CuP3Si2 (space group Imm2), hole transport
functional: HSE06 + spin-orbit coupling
thermopower at 900 K for a doping level of 1e+18 cm⁻³: -41 uV/K
thermopower at 900 K for a doping level of 1e+19 cm⁻³: 30 uV/K
thermopower at 900 K for a doping level of 1e+20 cm⁻³: 201 uV/K
thermopower at 900 K for a doping level of 1e+21 cm⁻³: 60 uV/K

Ga2Se2SrTe2 (space group Cccm)
functional: r2SCAN+rVV10
vibrational free energy F_vib at T = 50 K: 23 meV atom⁻¹
vibrational free energy F_vib at T = 100 K: 17 meV atom⁻¹
vibrational free energy F_vib at T = 200 K: -9 meV atom⁻¹
vibrational free energy F_vib at T = 298 K: -46 meV atom⁻¹
vibrational free energy F_vib at T = 600 K: -204 meV atom⁻¹
vibrational free energy F_vib at T = 1000 K: -472 meV atom⁻¹